Computed values

LaMg₄Ru (Pmma, no. 51) by r²SCAN => volume-normalised absorption cross-section of a small spherical particle in water over 400–700 nm 21 μm²/μm³, volume-normalised absorption cross-section of a small spherical particle in water over 700–1350 nm 5.8 μm²/μm³
YMg₄Pd₂ (P4₂/mnm, no. 136) by r²SCAN => volume-normalised absorption cross-section of a small spherical particle in water over 400–700 nm 28 μm²/μm³, volume-normalised absorption cross-section of a small spherical particle in water over 700–1350 nm 2.8 μm²/μm³
ordered Hf₀.₅Ti₀.₅Ir (Cmcm, no. 63) by r²SCAN => volume-normalised absorption cross-section of a small spherical particle in water over 400–700 nm 12 μm²/μm³, volume-normalised absorption cross-section of a small spherical particle in water over 700–1350 nm 4.5 μm²/μm³
Sr2Ag2In3 (C2/m) by r²SCAN => volume-normalised absorption cross-section of a small spherical particle in water over 400–700 nm 21 μm²/μm³, volume-normalised absorption cross-section of a small spherical particle in water over 700–1350 nm 4.6 μm²/μm³
Nb₄ZnC₂Sb (P6̄m2, no. 187) by r²SCAN => volume-normalised absorption cross-section of a small spherical particle in water over 400–700 nm 13 μm²/μm³, volume-normalised absorption cross-section of a small spherical particle in water over 700–1350 nm 4.2 μm²/μm³
BaLa₄Al₅ (P4/mmm, no. 123) by r²SCAN => volume-normalised absorption cross-section of a small spherical particle in water over 400–700 nm 15 μm²/μm³, volume-normalised absorption cross-section of a small spherical particle in water over 700–1350 nm 3.6 μm²/μm³
GdOs2GeSi (I4mm) by r²SCAN => volume-normalised absorption cross-section of a small spherical particle in water over 400–700 nm 15 μm²/μm³, volume-normalised absorption cross-section of a small spherical particle in water over 700–1350 nm 9.2 μm²/μm³
Pd₃Pt₃Ga₂ (Pmmm, no. 47) by r²SCAN => volume-normalised absorption cross-section of a small spherical particle in water over 400–700 nm 11 μm²/μm³, volume-normalised absorption cross-section of a small spherical particle in water over 700–1350 nm 4.1 μm²/μm³
Sc2ZrGa9 (P4/mmm) by r²SCAN => volume-normalised absorption cross-section of a small spherical particle in water over 400–700 nm 10 μm²/μm³, volume-normalised absorption cross-section of a small spherical particle in water over 700–1350 nm 4.6 μm²/μm³
Mg₃NiGa₃Ge₂ (P6̄2m, no. 189) by r²SCAN => volume-normalised absorption cross-section of a small spherical particle in water over 400–700 nm 10 μm²/μm³, volume-normalised absorption cross-section of a small spherical particle in water over 700–1350 nm 2.7 μm²/μm³
Zr₅Co₂Ir (I4/mcm, no. 140) by r²SCAN => volume-normalised absorption cross-section of a small spherical particle in water over 400–700 nm 13 μm²/μm³, volume-normalised absorption cross-section of a small spherical particle in water over 700–1350 nm 4.1 μm²/μm³
LaIrAl₂ (Cmcm, no. 63) by r²SCAN => volume-normalised absorption cross-section of a small spherical particle in water over 400–700 nm 18 μm²/μm³, volume-normalised absorption cross-section of a small spherical particle in water over 700–1350 nm 6.2 μm²/μm³